First-principles data

r2SCAN+rVV10 on rev-vdW-DF2 geometries gives an ordered monolayer of the carboxylic acid C5H10O2 (R-COOH → RCOO* + ½ H2, R = butyl) on clean cobalt (0001) surface (surface density 4.76 molecules per nm², 1 in each cell) (remark: not checked against measurements; uncertain by about 0.2 μB) a change in the ferromagnetic slab's spin magnetic moment on monolayer formation of 0.2 μB per molecule.